DFT results

InGaZnO4 quenched into the amorphous state at 3 K ps⁻¹, O atom (bonded to 2 In and 2 Ga; 2.98 Å from the defect) at an O vacancy (charge 0; the missing O was bonded to 1 In, 1 Ga and 2 Zn; nearest metals Zn at 1.4 Å, Zn at 1.7 Å, In at 2.3 Å, Ga at 2.7 Å and Ga at 3.1 Å) by HSE06 on r²SCAN geometries (remark: such values missed their lab check; a learned potential made the glass; includes a lasting rearrangement of the glass) → quadrupole coupling C_Q of ¹⁷O -4.35 MHz
non-crystalline In–Ga–Zn oxide with [In]:[Ga]:[Zn] = 2:2:1, O atom (bonded to 1 In and 2 Ga at 1.81 to 2.12 Å), melt-quench model no. 2, without defects by r²SCAN with semicore states (remark: such values missed their lab check; a learned potential made the glass) → quadrupole coupling C_Q of ¹⁷O -4.23 MHz
amorphous In-Ga-Zn oxide (In:Ga:Zn = 1:3:2), O atom (bonded to 2 Ga and 1 Zn; 2.61 Å from the defect) at an O vacancy holding two H (charge +2; as one H on metal and a hydroxyl; the missing O was bonded to 1 In, 1 Ga and 2 Zn; nearest metals Ga at 1.7 Å, Zn at 2.1 Å, Zn at 2.3 Å, In at 2.8 Å and Ga at 3.5 Å) by HSE06 on r²SCAN geometries (remark: such values missed their lab check; a learned potential made the glass) → quadrupole coupling C_Q of ¹⁷O 5.62 MHz
non-crystalline In–Ga–Zn oxide with [In]:[Ga]:[Zn] = 2:1:1, O atom (bonded to 1 In, 1 Ga and 1 Zn at 1.79 to 2.05 Å), melt-quench model no. 2, without defects by HSE06 on r²SCAN geometries (remark: such values missed their lab check; a learned potential made the glass) → quadrupole coupling C_Q of ¹⁷O 5.68 MHz
amorphous In-Zn oxide (In:Zn = 1:3), O atom (bonded to 2 In and 2 Zn; 3.15 Å from the defect) at interstitial H (charge +1; as a hydroxyl; nearest metals Zn at 2.3 Å, In at 2.7 Å, Zn at 2.7 Å, Zn at 2.8 Å and In at 2.8 Å) by LAK on r²SCAN geometries (remark: such values missed their lab check; a learned potential made the glass) → quadrupole coupling C_Q of ¹⁷O 3.21 MHz
amorphous indium zinc oxide with an atomic In:Zn ratio of 1:1, O atom (bonded to 2 In and 3 Zn; 3.11 Å from the defect) at interstitial H (charge -1; as H on metal; nearest metals Zn at 1.6 Å, Zn at 1.8 Å, In at 2.6 Å, In at 2.8 Å and Zn at 3.2 Å) by r²SCAN (remark: such values missed their lab check; a learned potential made the glass; usually not the lowest form at this charge; includes a lasting rearrangement of the glass) → quadrupole coupling C_Q of ¹⁷O 1.60 MHz, field-gradient asymmetry η 0.73
amorphous Ga-Zn oxide (Ga:Zn = 1:2), O atom (bonded to 4 Zn at 1.93 to 1.98 Å), defect-free, quenched sample 1 by r²SCAN with semicore states (remark: such values missed their lab check; a learned potential made the glass) → quadrupole coupling C_Q of ¹⁷O 3.05 MHz
non-crystalline In–Ga–Zn oxide with [In]:[Ga]:[Zn] = 5:1:6, O atom (bonded to 3 In and 1 Zn; 2.85 Å from the defect) at interstitial H (charge -1; as H on metal; nearest metals Zn at 1.9 Å, In at 2.0 Å, In at 2.2 Å, Zn at 3.2 Å and Ga at 3.3 Å) by LAK on r²SCAN geometries (remark: such values missed their lab check; a learned potential made the glass; usually not the lowest form at this charge) → quadrupole coupling C_Q of ¹⁷O 2.52 MHz
amorphous Ga-Zn oxide (Ga:Zn = 1:5), O atom (bonded to 4 Zn; 2.65 Å from the defect) at interstitial H (charge +1; as a hydroxyl; nearest metals Zn at 2.4 Å, Zn at 2.6 Å, Zn at 2.6 Å, Zn at 3.0 Å and Ga at 3.0 Å) by LAK on r²SCAN geometries (remark: such values missed their lab check; a learned potential made the glass) → quadrupole coupling C_Q of ¹⁷O 2.84 MHz
non-crystalline In–Ga–Zn oxide with [In]:[Ga]:[Zn] = 2:1:2, O atom (bonded to 1 In, 1 Ga and 1 Zn; 2.56 Å from the defect) at an O vacancy (charge +2; the missing O was bonded to 2 In and 1 Zn; nearest metals In at 2.1 Å, In at 2.4 Å, Zn at 2.7 Å, Ga at 3.1 Å and Zn at 3.4 Å) by HSE06 on r²SCAN geometries (remark: such values missed their lab check; a learned potential made the glass; the sign means little, as η is near 1) → quadrupole coupling C_Q of ¹⁷O -5.60 MHz
amorphous indium zinc oxide with an atomic In:Zn ratio of 1:2, O atom (bonded to 2 In and 2 Zn; 1.86 Å from the defect) at interstitial H (charge +1; as a hydroxyl; nearest metals Zn at 2.5 Å, In at 2.5 Å, In at 2.7 Å, In at 2.7 Å and In at 2.8 Å) by HSE06 on r²SCAN geometries (remark: such values missed their lab check; a learned potential made the glass) → quadrupole coupling C_Q of ¹⁷O -3.33 MHz
non-crystalline In–Ga–Zn oxide with [In]:[Ga]:[Zn] = 1:1:4, O atom (bonded to 1 Ga and 3 Zn; 3.00 Å from the defect) at an O vacancy holding two H (charge 0; as two H on metals; the missing O was bonded to 1 Ga and 2 Zn; nearest metals Zn at 1.8 Å, Zn at 1.9 Å, Ga at 2.4 Å, Zn at 3.3 Å and Ga at 3.3 Å) by LAK on r²SCAN geometries (remark: such values missed their lab check; a learned potential made the glass) → quadrupole coupling C_Q of ¹⁷O 2.22 MHz
amorphous In-Ga-Zn oxide (In:Ga:Zn = 1:1:2), O atom (bonded to 1 In and 3 Zn; 2.99 Å from the defect) at interstitial H (charge -1; as H on metal; nearest metals Zn at 1.7 Å, Zn at 1.7 Å, Zn at 2.7 Å, In at 2.9 Å and Zn at 3.0 Å) by r²SCAN (remark: such values missed their lab check; a learned potential made the glass; usually not the lowest form at this charge) → quadrupole coupling C_Q of ¹⁷O 2.52 MHz, field-gradient asymmetry η 0.82
non-crystalline In–Ga–Zn oxide with [In]:[Ga]:[Zn] = 4:2:3, O atom (bonded to 1 In and 3 Zn; 2.96 Å from the defect) at an O vacancy holding one H (charge +1; as H on metal; the missing O was bonded to 1 In, 1 Ga and 2 Zn; nearest metals Ga at 1.7 Å, Zn at 2.1 Å, In at 2.5 Å, Zn at 2.8 Å and Zn at 3.5 Å) by HSE06 on r²SCAN geometries (remark: such values missed their lab check; a learned potential made the glass) → quadrupole coupling C_Q of ¹⁷O 1.93 MHz
amorphous In-Ga oxide (In:Ga = 3:1), O atom (bonded to 4 In; 3.41 Å from the defect) at an O vacancy holding one H (charge +1; as H on metal; the missing O was bonded to 3 In and 1 Ga; nearest metals Ga at 1.8 Å, In at 2.3 Å, In at 2.4 Å, In at 2.8 Å and In at 3.7 Å) by LAK on r²SCAN geometries (remark: such values missed their lab check; a learned potential made the glass) → quadrupole coupling C_Q of ¹⁷O 3.51 MHz
amorphous In-Ga-Zn oxide (In:Ga:Zn = 4:1:1), O atom (bonded to 4 In; 3.12 Å from the defect) at an O vacancy holding one H (charge -1; as H on metal; the missing O was bonded to 4 In; nearest metals Ga at 1.7 Å, In at 1.7 Å, In at 1.8 Å, In at 3.2 Å and Zn at 3.6 Å) by r²SCAN (remark: such values missed their lab check; a learned potential made the glass; it may ionize in a larger cell; metals trap two of the electrons, and in HSE06 such forms are almost never as stable as charge +1) → quadrupole coupling C_Q of ¹⁷O 1.73 MHz, field-gradient asymmetry η 0.20
non-crystalline In–Ga–Zn oxide with [In]:[Ga]:[Zn] = 5:1:3, O atom (bonded to 3 In; to 3 In and 1 Ga without the defect; 3.00 Å from the defect) at an O vacancy holding two H (charge 0; as two H on metals; the missing O was bonded to 3 In and 1 Zn; nearest metals In at 1.9 Å, In at 2.5 Å, In at 2.5 Å, Zn at 2.6 Å and In at 3.6 Å) by r²SCAN (remark: such values missed their lab check; a learned potential made the glass) → quadrupole coupling C_Q of ¹⁷O 3.09 MHz, field-gradient asymmetry η 0.69
amorphous In-Ga oxide (In:Ga = 1:1), O atom (bonded to 2 In and 2 Ga; 3.45 Å from the defect) at an O vacancy holding two H (charge +2; as one H on metal and a hydroxyl; the missing O was bonded to 1 In and 2 Ga; nearest metals Ga at 1.6 Å, In at 2.1 Å, Ga at 2.7 Å, Ga at 3.0 Å and In at 3.2 Å) by r²SCAN (remark: such values missed their lab check; a learned potential made the glass) → quadrupole coupling C_Q of ¹⁷O 2.70 MHz, field-gradient asymmetry η 0.70